First-principles data

Q: What does GGA-PBEsol give for TiCr3N4 (space group Pm-3m) (remark: not the ground state)?
A: The heat of formation is -0.88 eV atom⁻¹.

Task: estimate the r2SCAN meta-GGA result for Ba2TiTaO6 (space group P4/mmm) (remark: doubtful: it includes the strain energy of another functional's geometry).
Answer: heat of formation -3.32 eV atom⁻¹

Task: estimate the GGA-PBEsol result for GaBNSb (space group Pmm2).
Answer: heat of formation -0.05 eV atom⁻¹

Task: estimate the r2SCAN meta-GGA result for SrPbTi2O6 (space group Cmcm) (remark: doubtful: it includes the strain energy of another functional's geometry).
Answer: heat of formation -3.03 eV atom⁻¹

Q: What does r2SCAN+D4 give for sodium thioantimonite (space group R3c) (remark: doubtful: it includes the strain energy of another functional's geometry)?
A: The heat of formation is -1.08 eV atom⁻¹.

Task: estimate the PET-OMAD-S (machine-learned potential) result for Zr2CN (space group P-3m1).
Answer: heat of formation -1.48 eV atom⁻¹

Q: What does GGA-PBE give for Cd3Mg3S5Se (space group Pmm2) (remark: doubtful: it includes the strain energy of another functional's geometry)?
A: The heat of formation is -0.91 eV atom⁻¹.

Q: What does RPBE give for Nb3CS2 (space group P-3m1) (remark: doubtful: it includes the strain energy of another functional's geometry)?
A: The heat of formation is -0.56 eV atom⁻¹.

Task: estimate the DFT-LDA result for Ga2Al3As3Sb2 (space group R3m) (remark: doubtful: it includes the strain energy of another functional's geometry).
Answer: heat of formation -0.29 eV atom⁻¹

Q: What does r2SCAN+rVV10 give for BVCGe (space group R3m) (remark: doubtful: it includes the strain energy of another functional's geometry)?
A: The heat of formation is 0.14 eV atom⁻¹.

Task: estimate the r2SCAN+rVV10 result for WMoTe4 (space group P-6m2).
Answer: heat of formation -0.19 eV atom⁻¹

Task: estimate the GGA-PBE result for Ni3Pd (space group Pmmn).
Answer: heat of formation 0.05 eV atom⁻¹

Q: What does GGA-PBE give for Nb2WRuO8 (space group Pmmm) (remark: doubtful: it includes the strain energy of another functional's geometry)?
A: The heat of formation is -1.99 eV atom⁻¹.

As measured, LaB6 (Pm-3m) has a formation enthalpy of -400.4 kJ/mol (298 K, solution calorimetry in Pt).
Q: What does rSCAN give for LaB6 (space group Pm-3m)?
A: The heat of formation is -0.62 eV atom⁻¹.

Task: estimate the rVV10 result for Hf6TaC7 (space group R-3m) (remark: doubtful: it includes the strain energy of another functional's geometry).
Answer: heat of formation -0.92 eV atom⁻¹

Task: estimate the GGA-PBE result for Mg3Sc (space group P63/mmc).
Answer: heat of formation 0.21 eV atom⁻¹

Task: estimate the PET-MAD-S 1.6 (machine-learned potential) result for Sn2Ge3SeTe4 (space group Cm).
Answer: heat of formation -0.14 eV atom⁻¹

Task: estimate the GGA-PBE result for ScZrIr4 (space group F-43m).
Answer: heat of formation -0.71 eV atom⁻¹

In experiments on SiC (P63mc), the formation enthalpy is -65.2 kJ/mol (6H, 298 K).
Q: What does RPBE give for moissanite-6H (silicon carbide) (started as P63mc (form 1)) (remark: doubtful: it includes the strain energy of another functional's geometry)?
A: The heat of formation is -0.22 eV atom⁻¹.

Q: What does GGA-PBE give for SrNiOTe (space group Cmcm)?
A: The heat of formation is -1.14 eV atom⁻¹.

Task: estimate the r2SCAN+D3(BJ) result for Ga2SeS (space group P-3m1) (remark: doubtful: it includes the strain energy of another functional's geometry).
Answer: heat of formation -0.75 eV atom⁻¹

Task: estimate the PET-OMat-S (machine-learned potential) result for CdZnSiTe4 (space group Aem2).
Answer: heat of formation -0.28 eV atom⁻¹

Q: What does GGA-PBE give for Mg17NiZn11 (space group Cm)?
A: The heat of formation is -0.09 eV atom⁻¹.

Task: estimate the MACE-MPA-0 (machine-learned potential) result for defect chalcopyrite ZnGa2S4 (space group I-4).
Answer: heat of formation -0.75 eV atom⁻¹